DFT results

Compound; Symmetry; System; Method; Remark; Result
titanium disilicide; P3_212, trigonal; Pb replacing Ti (Pb_Ti), 1 in 9; hybrid DFT (HSE06); -; density of states within about 0.4 eV of the Fermi level 0.292 states/eV per atom
AlB2N3; -; O replacing N (O_N) in a sheet, 8.33% O; DFT (r2SCAN); -; "net spin moment of the cell 1 μB; largest spin moment on one atom 0.028 μB"
TiMo2S5Se; Cm, monoclinic; atomically thin sheet, 2 layers; EV93; doubtful; ionization potential 5.5 eV
MgIn4Ga4; I4/mmm, tetragonal; (001)-oriented surface, 9.4 Å film; DFT-LDA; doubtful; density of states within about 0.2 eV of the Fermi level 0.364 states/eV per atom
Sr2ZnPBi; P2_1/m, monoclinic; (010)-oriented surface, 6.7 Å film; N12; -; ionization potential 3.5 eV
Y8InSe4; I4/m, tetragonal; -; DFT (r2SCAN); -; energy of formation -1.3 eV per atom
strontium telluride; P6_3/mmc, hexagonal; (10-10)-oriented surface, 15.9 Å film; HISS+SOC; doubtful: it includes the strain energy of another functional's geometry; surface energy 0.5 J/m²
KCO2H; Cmcm, orthorhombic; (100)-oriented surface, 11.7 Å film; DFT (r2SCAN); -; surface energy 0.3 J/m²
TiNiAl2; P4/mmm, tetragonal; (110)-oriented surface, 8.0 Å film; DFT (r2SCAN); doubtful: it includes the strain energy of another functional's geometry; surface energy 1.9 J/m²
MgAgInSe3; Cm, monoclinic; -; DFT (r2SCAN); -; "shear modulus (Hill average) 14.42 GPa; Young's modulus (Hill average) 39.46 GPa; Poisson's ratio (Hill average) 0.368; longitudinal speed of sound in a polycrystal 3.767 km/s; transverse speed of sound in a polycrystal 1.719 km/s; elastic Debye temperature 191.2 K"
CsICl6; R-3m, rhombohedral; -; DD-RSH-CAM; -; "theoretical widest gap near the Fermi level 3.893 eV; theoretical gap between filled and empty levels 3.893 eV"
LiLa2FeO6; R-3, rhombohedral; Si replacing Li (Si_Li), 1 in 4; r²SCAN+rVV10; not the ground state; "net spin moment of the cell 15 μB; largest spin moment on one atom 3.183 μB"
Al3NP2; Imm2, orthorhombic; C replacing N (C_N), 1 in 9; DFT (PBEsol); doubtful; substitution energy 2.9 eV
Sn3Se3S; -; atomically thin sheet; WC; -; "theoretical widest gap near the Fermi level 0.293 eV; theoretical gap between filled and empty levels 0.293 eV"
NbO; Pm-3m; Mn substituting for Nb, 1 in 12; DFT (r2SCAN); -; "density of states within about 0.4 eV of the Fermi level 0.340 states/eV per atom; spin polarisation near the Fermi level 8.38 %; net spin moment of the cell 3.26 μB; largest spin moment on one atom 3.691 μB"
CaZn2Al2; I4/mmm, tetragonal; (100)-oriented surface, 8.2 Å film; DFT (r2SCAN); -; surface energy 1.2 J/m²
AgGaSn2; P4/mmm; Ge substituting for Sn, 12.5% Ge; HISS; doubtful; density of states within about 0.4 eV of the Fermi level 0.292 states/eV per atom
phosphorus pentabromide; Pbcm, orthorhombic; (010)-oriented surface, 8.8 Å film; hybrid DFT (HSE06); -; electron affinity 4.0 eV
Rh2Ni; P-3m1, trigonal; -; MACE-MPA-0 (machine-learned potential); without LO-TO splitting; top optical phonon 259 cm⁻¹
Ge7S2Se4Te; R3m, rhombohedral; As replacing Te (As_Te), 1 in 4; hybrid DFT (HSE06); -; theoretical gap between filled and empty levels 0.000 eV
Ba2ScSnO6; P4/mmm; -; DFT (PBEsol); -; density of states within about 0.4 eV of the Fermi level 0.710 states/eV per atom
CaTiSb2; R3m, rhombohedral; Sc replacing Ca (Sc_Ca), 1 in 7; PET-OMAD-S (machine-learned potential); -; substitution energy 0.3 eV
Ti2Rh; I4/mmm, tetragonal; Fe replacing Ti (Fe_Ti), 1 in 18; DFT (r2SCAN); -; substitution energy 1.3 eV
CuIn; I4/m, tetragonal; (100)-oriented surface, 14.1 Å film; r²SCAN+SOC; doubtful: it includes the strain energy of another functional's geometry; surface energy 0.9 J/m²
SrMg2N2; P4mm; -; hybrid DFT (HSE06); -; "theoretical widest gap near the Fermi level 2.102 eV; theoretical gap between filled and empty levels 2.102 eV"
hR24-WB3; R-3m; P substituting for B, 1 in 24; LAK; doubtful: it includes the strain energy of another functional's geometry; substitution energy 2.7 eV
MnFeRh4Al2; P4/mmm, tetragonal; Ag replacing Rh (Ag_Rh), 1 in 16; DFT (PBEsol); -; "density of states within about 0.4 eV of the Fermi level 0.511 states/eV per atom; spin polarisation near the Fermi level -20.30 %; net spin moment of the cell 34.06 μB; largest spin moment on one atom 3.639 μB"
Co2Ni2Cu; -; (10-10) thin film, about 8 Å thick (on the ordered crystal's own axes), with Pt for the outermost Ni; HSE12s; -; "density of states within about 0.2 eV of the Fermi level 0.229 states/eV per atom; spin polarisation near the Fermi level 5.71 %; largest spin moment on one atom 2.398 μB"
ordered Sr0.5Ca0.5IrSi; P4mm, tetragonal; neutral vacant Sr site (Va_Sr), 24-atom cell; optB88-vdW; -; density of states within about 0.4 eV of the Fermi level 0.488 states/eV per atom
YGa2AlN4; Pmm2, orthorhombic; neutral Y-on-Ga antisite (Y_Ga), 32-atom cell, from the pure elements; r²SCAN+D3(BJ)-ATM; -; defect formation energy -1.7 eV
MoNiB2; P21/m; -; DFT (PBEsol); -; bulk modulus 308 GPa
Ta2Se3; P2_1/m, monoclinic; (110)-oriented surface, 11.9 Å film; GAM; doubtful: it includes the strain energy of another functional's geometry; surface energy 0.8 J/m²